DFT results

## Cd$_{3}$S$_{2}$Te (space group P3m1)
vdW-DF results
calculated E$_{g}$: 0.00 eV

## AlIn$_{3}$ (space group I4/mmm)
PBE results
calculated E$_{g}$: 0.00 eV

## Pb$_{2}$TlCsF$_{6}$ (space group R3), +1% biaxial strain parallel to (0001), zero out-of-plane strain
PBE0@PBE results
calculated E$_{g}$: 5.33 eV

## ZrHfO$_{4}$ (space group P$\bar{4}$m2), -3% axial strain in the [001] direction
PBEsol results
calculated E$_{g}$: 3.87 eV

## Ga7P2As5 (space group R3m)
HSE06 results
calculated E$_{g}$: 1.65 eV

## Pt$_{2}$VSe$_{4}$Te$_{2}$ (space group P$\bar{3}$m1), biaxially strained by +2% in the (0001) plane
PBE+D3(BJ) results
calculated E$_{g}$: 0.00 eV

## ZrSi$_{2}$O$_{6}$ (space group C222), biaxially strained by +3.6% in the (001) plane
PBE0@PBE results
calculated E$_{g}$: 7.43 eV

## wurtzite AlN (space group P63mc)
r2SCAN results
calculated E$_{g}$: 4.93 eV
experiment: band gap 6.2 eV (wurtzite, 300 K, direct)

## W2SSe3 (space group P-6m2), -1% uniaxial strain along [11-20]
HSE06@PBE results
calculated E$_{g}$: 0.96 eV

## AlSc$_{4}$Y$_{2}$N$_{7}$ (space group Imm2), +1% axial strain in the [100] direction
PBE results
calculated E$_{g}$: 0.22 eV

## TiZr$_{2}$Sr$_{3}$O$_{9}$ (space group Cmmm), under +2.25% shear between [010] and [100]
AM05 results
calculated E$_{g}$: 2.52 eV

## SnGe$_{3}$O$_{8}$ (space group C2/m)
HSE06@PBE results
calculated E$_{g}$: 3.41 eV